compound & case & theory & remark & ¹⁷O quadrupolar coupling constant C_Q [MHz] & asymmetry parameter η of the electric field gradient tensor \\
\hline
amorphous indium gallium zinc oxide with an atomic ratio of In:Ga:Zn = 1:1:4 & O atom (bonded to 2 Ga and 2 Zn; 3.15 Å from the defect) at interstitial H (charge -1; as H on metal; nearest metals Zn at 1.8 Å, Ga at 1.8 Å, Zn at 2.2 Å, Zn at 2.5 Å and Zn at 2.7 Å) & DFT-r2SCAN & such values missed their lab check; a learned potential made the glass; usually not the lowest form at this charge & 1.04 & 0.41 \\
amorphous indium gallium zinc oxide with an atomic ratio of In:Ga:Zn = 2:3:1 & O atom (bonded to 1 In, 1 Ga and 2 Zn; 2.67 Å from the defect) at interstitial H (charge -1; as H on metal; nearest metals In at 1.7 Å, Zn at 2.7 Å, Zn at 2.9 Å, Ga at 3.3 Å and Ga at 3.8 Å) & DFT-r2SCAN & such values missed their lab check; a learned potential made the glass; usually not the lowest form at this charge; includes a lasting rearrangement of the glass & -1.57 & 0.63 \\